Simulation summary

Cu2InO4 in I41/a, No. 88, point defect He(i) (q = 0), 28-site supercell
functional: MS-PBEl
remark: doubtful: the smearing may have much effect on the result
M_tot per cell: 3.988 μ_B

HP3-SiS2, point defect Ga(Si), site fraction 1/8
functional: DFT-HSE06
remark: doubtful
M_tot per cell: 1 μ_B

Pd2Se3, point defect v(Pd) (q = 0) in a sheet, 20-site supercell
functional: DFT-r2SCAN
remark: doubtful
M_tot per cell: 0.444 μ_B
largest atomic spin magnetic moment: 0.058 μ_B

ZrRuFeSn in F-43m, neutral Sn vacancy, 32-atom cell
functional: r2SCAN+rVV10
remark: doubtful: the moment doesn't fit the electron count, so bands are partly filled on this k-mesh
M_tot per cell: 15.87 μ_B
largest atomic spin magnetic moment: 2.442 μ_B

BaGa2O4 in Ama2, No. 40, point defect v(Ba) (q = 0), 42-site supercell
functional: DFT-PBEsol
M_tot per cell: 2 μ_B
largest atomic spin magnetic moment: 0.312 μ_B

Mg2FeH6 in Fm-3m, No. 225, point defect v(H) (q = 0), 36-site supercell
functional: mBJ
M_tot per cell: 1 μ_B
largest atomic spin magnetic moment: 0.555 μ_B

3R β-CuCNS in R3m, No. 160, point defect Sn(Cu), site fraction 1/8
functional: DFT-r2SCAN
M_tot per cell: 1 μ_B

ZrVPt6 in P4/mmm, No. 123, point defect Va(Pt) (q = 0) (next to 8 Pt and 4 Zr), 32-site supercell
functional: DFT-PBEsol
remark: doubtful
M_tot per cell: 4.844 μ_B

YAlN2 in Pna21, No. 33, point defect Pb(Y), site fraction 1/8
functional: v2-sregTM
M_tot per cell: 0.998 μ_B
largest atomic spin magnetic moment: 0.194 μ_B

SrRhF6 in R-3m, No. 166, point defect F(i) (q = 0), 24-site supercell
functional: DFT-r2SCAN
M_tot per cell: 2 μ_B
largest atomic spin magnetic moment: 0.619 μ_B

Y2C3N6 in P-1, No. 2, point defect Cr(Y), site fraction 1/6
functional: DFT-r2SCAN
M_tot per cell: 3 μ_B
largest atomic spin magnetic moment: 2.929 μ_B

SrPbHf2O6 in Amm2, Au substituting for Pb, 1 in 4
functional: Hartree-Fock
M_tot per cell: 1 μ_B
largest atomic spin magnetic moment: 0.764 μ_B

CsCoC4O4 in I-4, No. 82, point defect v(Co) (q = 0), 40-site supercell
functional: MS1
M_tot per cell: 1.002 μ_B
largest atomic spin magnetic moment: 0.063 μ_B

BaSrMnO4 in I4mm, No. 107, point defect Pb(Sr), site fraction 1/4
functional: DFT-PBEsol
M_tot per cell: 0.000 μ_B
largest atomic spin magnetic moment: 2.374 μ_B

La2NbO5 in I4/m, No. 87, point defect v(O) (q = 0) (next to 1 Nb), 32-site supercell
functional: r2SCAN+D3(BJ)
remark: doubtful
M_tot per cell: 0.500 μ_B
largest atomic spin magnetic moment: 0.122 μ_B

ordered MoSe1.5Te0.5 in R3m, No. 160, point defect v(Mo) (q = 0) (next to 6 Se), 24-site supercell
functional: vdW-DF-cx
remark: doubtful: the moment doesn't fit the electron count, so bands are partly filled on this k-mesh
M_tot per cell: 1.5 μ_B
largest atomic spin magnetic moment: 0.237 μ_B